Computed values

WSe2 containing 10^19.5 Nb atoms/cm³, grown at 700 °C and anion richness 0.5 (0 = anion-poor, 1 = anion-rich) | VASP (PBEsol) (remark: an upper limit) | log10(compensating charge concentration [cm^-3]) 12
CaGeCl6 [P312] | hybrid DFT (HSE06) | computed energy band gap 3.80 eV
ThNH [R-3m], compare: structure | BEEF-vdW against the same structure | BEEF-vdW excess energy over the more stable structure reported for the trial 18 meV/atom
Ca2RhSi3 [P6/mmm] | DFT (r2SCAN) | mass density 3.61 g cm⁻³ | cohesion energy 4.62 eV per atom | D(EF) 0.411 per eV per atom